LiHS (Pmc21, orthorhombic) (-1% uniaxial strain along [010]) was studied in DFT-PBE, where its calculated energy band gap equals 3.54 eV.